First-principles data

* tetragonal intermetallic Sc₂NiAg in No. 123: r2SCAN resistivity ρ at 300 K 20.5 μΩ cm
* monoclinic SrThBr₆ (strontium thorium bromide) in No. 12: TASK calculated band gap E_g 4.76 eV